Calculated properties

Calculations on YRu3Si2 (P6/mmm) (-1.5% biaxial strain in the (10-10) plane) with DFT-PBEsol yield an energy relative to the unstrained cell of 7.556 meV/atom and a mean in-plane stress, positive in tension of -5.246 GPa.
Calculations on HfZr4CN4 (R3m, no. 160) (under biaxial strain of +3% in the (0001) plane, other dimensions fixed) with PET-MAD-S 1.6 (machine-learned potential) yield an energy relative to the unstrained cell of 33.15 meV/atom and a mean in-plane stress, positive in tension of 13.89 GPa.
With PBE+D3(BJ), we obtain for 3R-InSe ([11-20] axis strained uniaxially by +2%) an energy relative to the unstrained cell of 1.827 meV/atom and a uniaxial stress, positive in tension of 0.997 GPa.
Calculations on Co3O4 (Fd-3m) (+1.5% biaxial strain in the (001) plane) with DFT-PBE (remark: doubtful) yield an energy relative to the unstrained cell of 1.244 meV/atom and a mean in-plane stress, positive in tension of 1.705 GPa.
Calculations on LaLuO3 (P3m1, no. 156) (under biaxial strain of -0.8% in the (0001) plane) with DFT (LDA) yield an energy relative to the unstrained cell of 1.695 meV/atom and a mean in-plane stress, positive in tension of -2.344 GPa.
Calculations on ordered Rb2K0.5Na0.5AuO (P4/mmm, no. 123) (under biaxial strain of -4.5% in the (001) plane, other dimensions fixed) with DFT-PBEsol (remark: doubtful) yield an energy relative to the unstrained cell of 21.94 meV/atom.
Calculations on Rb2Se3 (Cmc21, no. 36) (under uniaxial strain of -2.25% in the [010] direction, other dimensions fixed) with DFT-PBEsol yield an energy relative to the unstrained cell of 1.594 meV/atom and a uniaxial stress, positive in tension of -0.684 GPa.
With rigid-ion Morse (force field), we obtain for cubic BaTiO3 (under biaxial strain of -1.2% in the (001) plane) an energy relative to the unstrained cell of 2.499 meV/atom and a mean in-plane stress, positive in tension of -2.647 GPa.